First-principles data

The Pb$_\text{Sb}$ defect (next to 2 Se and 4 Te) in Ge$_{2}$Sb$_{2}$SeTe$_{4}$ [Cm, no. 8] (substituted fraction x = 1/8) was studied in PBEsol (remark: doubtful), where its substitution energy equals -0.27 eV.
The Ag$_\text{Cu}$ defect in Ti$_{3}$Co$_{2}$Cu$_{3}$ [P$\bar{6}$2m, no. 189] (substituted fraction x = 1/9) was studied in PBEsol, where its substitution energy equals 0.18 eV.
The As$_\text{Se}$ defect (6-fold site) in Sb$_{2}$Se$_{2}$Te [R3m, no. 160] (substituted fraction x = 1/14) was studied in r²SCAN+D3(BJ), where its substitution energy equals 1.09 eV.
Within r²SCAN, Ga substituting for Ge in TiGeO4 [Cmmm] (1 in 4) is found to have a substitution energy of 1.22 eV.
Within r²SCAN, the O$_\text{S}$ defect (site 1 of 2) in TaS$_{2}$ [R$\bar{3}$m, no. 166] (substituted fraction x = 1/16) (remark: doubtful: it includes the strain energy of another functional's geometry) is found to have a substitution energy of -1.80 eV.
Within r²SCAN, the Y$_\text{Ti}$ defect in cubic Ti$_{2}$C (substituted fraction x = 1/32) is found to have a substitution energy of 1.61 eV.
Within r²SCAN, Y substituting for Ti (8-fold site) in Ti5Si3 [P63/mcm] (1 in 20) is found to have a substitution energy of 2.46 eV.
Within optB88-vdW, the Bi$_\text{Y}$ defect in fergusonite YNbO$_{4}$ (substituted fraction x = 1/4) (remark: doubtful: it includes the strain energy of another functional's geometry) is found to have a substitution energy of 6.75 eV.
The Br$_\text{F}$ defect (2-fold site) in Rb$_{2}$TiF$_{5}$ [P4/mmm, no. 123] (substituted fraction x = 1/20) was studied in GAM (remark: doubtful: it includes the strain energy of another functional's geometry), where its substitution energy equals 3.50 eV.
The Sb$_\text{Si}$ defect in V$_{3}$Mo$_{3}$Si$_{2}$ [R32, no. 155] (substituted fraction x = 1/8) was studied in BEEF-vdW, where its substitution energy equals 1.58 eV.
The P$_\text{O}$ defect (3-fold site) in Mg$_{3}$V$_{2}$O$_{8}$ [R$\bar{3}$m, no. 166] (substituted fraction x = 1/32) was studied in r²SCAN, where its substitution energy equals 6.59 eV.
Within SevenNet-0 (machine-learned potential), Bi substituting for Al (next to 6 Al and 8 Ru) in Ru2Al3 [I4/mmm] (1 in 15) is found to have a substitution energy of 2.03 eV.